Formula  Space group  Case  Functional  Remark  Result
cation-codoped polar orthorhombic Hf0.5Zr0.5O2 containing Ga (6.25% of cation sites) and P (6.25% of cation sites)  -  fully relaxed Hf14Zr14Ga2P2O64 supercell, one special quasi-random structure  r2SCAN  not checked against measurements  calculated band gap (counting any defect levels) 4.27 eV
amorphous In-Zn oxide (In:Zn = 1:2)  -  O atom (bonded to 2 In and 2 Zn; 3.62 Å from the defect) at an O vacancy holding one H (charge -1; as H on metal; the missing O was bonded to 3 In and 2 Zn; nearest metals In at 1.8 Å, Zn at 2.1 Å, In at 2.3 Å, In at 2.8 Å and Zn at 2.9 Å)  LAK on r²SCAN geometries  such values missed their lab check; a learned potential made the glass; it may ionize in a larger cell; metals trap two of the electrons, and in HSE06 such forms are almost never as stable as charge +1  quadrupole coupling C_Q of ¹⁷O 1.25 MHz
single Zr adatom at a densely packed step edge of Cu(100)  -  -  transition-state theory on PBEsol with r²SCAN+rVV10's prefactor  the same calculation in r2SCAN+rVV10 missed its lab check on barriers; the adatom is metastable, as it's lower once it enters or rearranges the surface  rate per path of hopping along the step's foot (25 °C) 2.4e+07 s⁻¹; rate per path of hopping along the step's foot (100 °C) 2.4e+08 s⁻¹; rate per path of hopping along the step's foot (250 °C) 3.5e+09 s⁻¹; rate per path of hopping along the step's foot (400 °C) 1.5e+10 s⁻¹
wurtzite gallium(III) nitride  -  indium-for-gallium substitution paired with hydrogen at an interstitial site (In_Ga–H_i), q = -1  r2SCAN  -  Bader charge of N (mean over 3 atoms 2.1 Å from the defect's centre) -1.61 e; Bader charge of Ga (mean over 2 atoms 2.3 Å from the defect's centre) 1.63 e; Bader charge of Ga (mean over 2 atoms 2.8 Å from the defect's centre) 1.61 e; Bader charge of N (mean over 3 atoms 3.0 Å from the defect's centre) -1.60 e; Bader charge of N (one atom 3.1 Å from the defect's centre) -1.60 e; Bader charge of Ga (mean over 2 atoms 3.4 Å from the defect's centre) 1.62 e
surface reaction CH3OH_ads → CH3_ads + OH_ads on Mo(321) with a Cl precoverage of 7.2 × 10¹⁴ atoms/cm²  -  slab area 1.11 × 10⁻¹⁴ cm² per cell  rev-vdW-DF2  not checked against measurements  reaction energy (each species adsorbed separately) -1.50 eV
cubic platinum dialuminide  Fm-3m, #225  vacancy-mediated vanadium diffusion, Al-site substitutional–vacancy pair, vacancy also on the Al site  r2SCAN  not checked against measurements; activation energies built on it missed their lab check  migration barrier (in all three dimensions) 1.12 eV; top of the highest hop in which the guest moves (above the lowest guest-vacancy pair) 0.95 eV
monoclinic gallia  -  titanium-for-gallium substitution paired with a missing oxygen atom (Ti_Ga–v_O), with the Ga site 6-coordinated by O (⟨d⟩ = 2.00 Å) and the O site 3-coordinated by Ga (⟨d⟩ = 1.87 Å), net spin moment 0 μ_B at q = +1, 1 μ_B at q = 0  HISS  the pair isn't bound at some charges; from an extrapolated curve; such barriers missed their lab check, and real ones can be far lower  classical capture barrier from the configuration-coordinate curves (electron capture at charge +1) 0.06 eV
V_O near the interfaces of SiO2 on polar-terminated Al0.25Ga0.75N  -  5.9 Å into the amorphous SiO2 from interface 1, the metal face, (0001), of Al0.25Ga0.75N against SiO2, total charge 0, reaction: among the atoms of Si-Si + H2, a step that breaks H-H and forms Si-H and Si-H  r2SCAN  one path at one site in one model; a more direct path may be much lower; may include a change elsewhere in the stack; not checked against measurements  reverse barrier 4.43 eV
interstitial Co in organosilicate glass (SiCOH), CH3/Si = 1/3  -  q = -1, midgap Fermi level, mean over the most stable site in each supercell  r2SCAN  not checked against measurements; the glass is a bond-switching model  solution energy (against bulk Co) 5.14 eV; solution energy (against a free Co atom) 0.51 eV
hydroxyl-covered m-HfO2(-111) with terminal OH at 2.3/nm², bridging OH at 2.3/nm² and H2O at 2.3/nm²  -  O atom (bonded to C, and to Hf of the surface; accepting an H bond from O) of intact adsorbed acetylacetone (enol), 0.76 nm⁻² coverage  r²SCAN+rVV10  at best metastable, as a reacted form is lower  bond length O-C 1.26 Å; bond length O-Hf (to the surface) 2.24 Å; hydrogen-bond length from H to its acceptor (accepted from O) 1.77 Å; height above the adsorbate-free surface's top heavy atom 0.3 Å
amorphous multicomponent oxide with In, Ga and Zn cations in a mole ratio of 5:1:6  -  O atom (of a hydroxyl; neighbours Zn at 2.05 Å (which has 4 O), In at 2.18 Å (6 O), In at 2.22 Å (5 O); H at 1.020 Å; 1.02 Å from the defect) at interstitial H (charge +1; as a hydroxyl; nearest metals Zn at 2.2 Å, In at 2.5 Å, Zn at 2.5 Å, In at 2.5 Å and In at 2.6 Å)  r²SCAN ΔSCF  a learned potential made the glass; without the cell's charged background, about 0.2 eV higher per unit of positive charge  core-level O 1s binding-energy shift (relative to its element's mean in the defect-free film) 0.87 eV
reaction HfCpCl2* → HfCl2* + (Cp)* on Si-terminated HfSi(210) (axes b < c < a)  -  -  rev-vdW-DF2  DFT didn't follow the whole path  Hf-C distance in the transition state (breaking bond) 3.26 Å; magnitude of the transition state's imaginary frequency (rigid slab) 79 cm-1; net Bader charge on the adsorbate in the transition state -0.49 e; zero-point correction to the forward barrier -0.07 eV
wurtzite aluminium nitride  P6_3mc, #186  strontium-for-aluminum substitution (Sr_Al), charge +2, spin 3/2, about Cs symmetry, nucleus: Al with 4 N at 1.84 to 1.91 Å, 1.91 Å from the atom with the most spin, mean of 4 alike  PBEsol on HSE06 geometries  the ground state is unsure; the isotropic part lacks core polarization  isotropic ²⁷Al hyperfine coupling a -6.09 MHz; axial ²⁷Al hyperfine coupling b (A∥ = a + 2b) 0.20 MHz
gas-phase dissociation Nb(O)HEt2⁺ (rearranged) → Nb(O)Et2 + H⁺  -  -  ωB97M-V//ωB97X-D3(BJ)  not checked against measurements  dissociation energy at 0 K 9.41 eV
gaseous ZrPh(OMe)3  -  name: trimethoxo(phenyl)zirconium  G0W0@ωB97X-D3(BJ)//ωB97X-D3(BJ)  not checked against measurements  binding energy of occupied level 13 (counted from the highest, with levels of like energy grouped) 15.3 eV; binding energy of occupied level 14 (counted from the highest, with levels of like energy grouped) 15.4 eV; binding energy of occupied level 15 (counted from the highest, with levels of like energy grouped) 16.6 eV; binding energy of occupied level 16 (counted from the highest, with levels of like energy grouped) 18.6 eV; binding energy of occupied level 17 (counted from the highest, with levels of like energy grouped) 19.0 eV; binding energy of occupied level 18 (counted from the highest, with levels of like energy grouped) 21.8 eV
α-quartz silicon dioxide  P3_221, #154  sulfur-for-oxygen substitution paired with a tin-for-silicon substitution (S_O–Sn_Si), μ_tot(q = +1) = 1 μB, μ_tot(q = 0) = 0 μB  DD-r²SCAN  such values missed their lab check  relaxation energy (charge +1, from the geometry of charge 0) 1.16 eV; Huang Rhys factor (charge +1, from the geometry of charge 0) 53; effective phonon energy (charge +1, along the +1/0 configuration coordinate) 16 meV; relaxation energy (charge 0, from the geometry of charge +1) 1.33 eV; Huang Rhys factor (charge 0, from the geometry of charge +1) 51; effective phonon energy (charge 0, along the +1/0 configuration coordinate) 20 meV
amorphous multicomponent oxide with In, Ga and Zn cations in a mole ratio of 4:1:1  -  In atom (bonded to 5 O at 2.10 to 2.26 Å), pristine, quenched model 5  HSE06 on r²SCAN geometries  such values missed their lab check, which had only other elements; a learned potential made the glass  quadrupole coupling C_Q of ¹¹⁵In 271 MHz
bromine-terminated silicon (100) in the 2×1 reconstruction (one Br at each end of every dimer)  -  one impact of a neutral 50 eV Ar atom, incident at 30° from the normal, on a line that passes 1.79 Å from Br 2.1 Å above the top and 1.40 Å from Si at the top, slab at 0 K  r²SCAN molecular dynamics  one trajectory, not a mean  greatest depth of the Ar (below the host's highest atom, negative above it) 0.49 Å; closest approach of the projectile to any Br atom 1.96 Å; closest approach of the projectile to any Si atom 1.40 Å; greatest recoil energy of any of the slab's Si atoms 24.29 eV; greatest recoil energy of any of the slab's Br atoms 2.70 eV
amorphous In-Ga-O with In:Ga = 3:1  -  In atom (neighbours O at 2.17, 2.24, 2.24, 2.24 and 2.31 Å; nearest metal Ga at 2.96 Å; 1.95 Å from the defect) with the most spin in its sphere at an O vacancy with one H 3.2 Å away (charge 0; as H on metal; the missing O was bonded to 4 In; the metals nearest to the vacant site are In at 1.9 Å, In at 2.0 Å, In at 2.4 Å, In at 3.8 Å and In at 3.8 Å)  r2SCAN  not checked against measurements; a learned potential made the glass; it may ionize in a larger cell; this method's Ga and In couplings were 30 to 70% too small in two measured radicals; the isotropic part lacks core polarization; this form is never the stable one in HSE06  isotropic ¹¹⁵In hyperfine coupling 3933 MHz; principal ¹¹⁵In hyperfine value (smallest in size) 3871 MHz; principal ¹¹⁵In hyperfine value (middle in size) 3873 MHz; principal ¹¹⁵In hyperfine value (largest in size) 4055 MHz
4H-carborundum  -  arsenic-for-silicon substitution paired with a magnesium-for-silicon substitution (As_Si–Mg_Si), ground-state configuration in each charge state  HSE06  not checked against measurements  change in formation energy at a hydrostatic volume change of -1.5% (charge -1, Fermi level at the valence band top) 207 meV; change in formation energy at a hydrostatic volume change of +1.5% (charge -1, Fermi level at the valence band top) -205 meV; change in formation energy at -2% biaxial strain in the (001) plane (charge -1, Fermi level at the valence band top) 439 meV; change in formation energy at +2% biaxial strain in the (001) plane (charge -1, Fermi level at the valence band top) -621 meV; change in formation energy at -1% strain under uniaxial stress along [100] in the most favourable orientation (charge -1, Fermi level at the valence band top) 32 meV; change in formation energy at +1% strain under uniaxial stress along [100] in the most favourable orientation (charge -1, Fermi level at the valence band top) -145 meV
orthorhombic nickel monosilicide  Pnma, #62  Ga randomly substituted for Si, defect-to-lattice-site ratio 12.0:100, corresponding to 24% of the silicon positions  r²SCAN on PBEsol geometries  a cell changed shape, which a film might not allow  density of states at the Fermi level 0.23 states/(eV atom)
V (single atom) / free-standing pristine 1L 1T-TiS2  -  at the energy maximum along the penetration reaction coordinate  r²SCAN+rVV10  -  distance from the sheet's mid-plane 0.26 Å
hexagonal Ta5N6  P6_3/mcm, #193  tin-for-tantalum substitution (Sn_Ta), energetically preferred site among the inequivalent ones  r2SCAN  not checked against measurements; the ideal crystal is unstable in this method  solution energy (against bulk Sn and bulk Ta) 4.35 eV
gaseous TaOF  -  name: fluorooxotantalum  B2GP-PLYP-D3(BJ)//ωB97X-D3(BJ)  not checked against measurements; lacks much of the ion's spin-orbit lowering  adiabatic electron affinity 1.65 eV